r2SCAN+D3 predicts that glassy Se₀.₆Ge₀.₃₃Sb₀.₀₇ (remark: a learned potential made the glass) has a formation energy E_f of -0.180 eV atom⁻¹. r2SCAN meta-GGA gives glassy Zr₀.₅₄Hf₀.₃₈Lu₀.₀₈O₁.₉₆ (remark: a learned potential made the glass) a static dielectric constant of 21.6. r2SCAN meta-GGA gives glassy S₀.₇₁Si₀.₂₉ (remark: a learned potential made the glass) a static dielectric constant of 4.41. r2SCAN meta-GGA gives amorphous Ta80Si9Zr6Hf5 oxide (remark: a learned potential made the glass) a static dielectric constant of 15.9. r2SCAN meta-GGA predicts that glassy Hf₀.₅₅Ti₀.₂Si₀.₁₇Zr₀.₀₈Ox (remark: a learned potential made the glass) has a static dielectric constant of 17.1. r2SCAN meta-GGA gives glassy SnZnOx (Sn:Zn = 54:46) (remark: a learned potential made the glass) a static dielectric constant of 14.9. r2SCAN+rVV10 predicts that amorphous Al56Zr39Ti5 oxide (remark: a learned potential made the glass) has a mass density of 4.244 g/cm^3, a Young's modulus E of 135 GPa, an average cation coordination number of 5.38, a mean bond length of 1.967 Å and a ΔEf of -3.39 eV atom⁻¹. r2SCAN with HSE06's shift gives glassy Ta₀.₆Zr₀.₃₂Ba₀.₀₈O₂.₂₂ (remark: a learned potential made the glass) a computed optical band gap (Tauc) of 4.74 eV and an index of refraction at 633 nm of 2.116.